compound & symmetry & method & ΔH$_f$ [eV atom⁻¹] \\
\hline
K$_2$BaCr$_2$O$_8$ & R-3m, No. 166 & r2SCAN & -2.37 \\